DFT results

r2SCAN+D3(BJ) gives monoclinic Hf3TaS2Te5Se (Pm, monoclinic) a min. Ta–1NN distance of 2.594 Å and a maximum distance from Ta to its first-shell neighbors of 2.832 Å.